InGaSc<sub>2</sub>N<sub>4</sub> [P3m1, No. 156], P3m1 site ordering, fraction of unlike pairs = 10% by rSCAN (remark: doubtful: it includes the strain energy of another functional's geometry) -> configurational energy relative to the ordered P3m1 structure containing 20% unlike pairs -8.602 meV/atom